Simulation summary

DFT-LDA run on BaSrF2Cl2 (#74) finished: incompressibility = 58 GPa
r2SCAN meta-GGA run on ZrTa2C3 (Immm), neutral Zr vacancy, 30-atom cell finished: density of electronic states g(E) within roughly 0.4 eV on either side of the Fermi level = 0.232 states/eV per atom
HSE06@PBE run on CsTlI2 (P-3m1), (10-10) surface, 18.0 Å film finished: theoretical smallest direct gap = 3.657 eV
WC run on NaTlO2 (#166), point defect N_O, 1 in 14 finished: theoretical energy gap between occupied and unoccupied states = 0.104 eV
DFT-LDA run on indium antimonide (#59), (010) facet, 9.1 Å film (remark: doubtful) finished: specific surface energy = 0.47 J/m²
PET-OMat-S (machine-learned potential) run on Nb2WVO8 (#35), (010) facet, 3.4 Å film (remark: not the ground state) finished: specific surface energy = 0.90 J/m²
DFT (PBEsol) run on orthorhombic MgSiN2 (Pna21), (010) surface, 6.5 Å film finished: mean nearest-neighbour (NN) spacing = 1.774 Å, slab thickness between the outermost nuclei = 5.272 Å, smallest interatomic separation = 1.645 Å
DFT (PBEsol) run on KNdTe2 (#166) finished: magnetization M = 0.75 μB per atom
DFT (PBE) run on HfZr3O8 (#121) (remark: doubtful: it includes the strain energy of another functional's geometry) finished: HfO2–ZrO2 mixing energy (P42/nmc endmembers as reference) = 0.915 meV/atom
DFT (PBE) run on rock-salt NaCl (Fm-3m), (001) surface, 11.2 Å film finished: specific surface energy = 0.14 J/m² [measured: surface energy 0.3 J/m² ((001) face, extrapolated to 0 K, cleavage or contact angle)]
PBE+D4 run on C16 Al2Cu, (101) facet, 3.8 Å film finished: E_vac − E_F = 4.63 eV
rSCAN run on carbon (#206), (001) facet, 6.7 Å film, hydrogen-capped finished: EA = 0.76 eV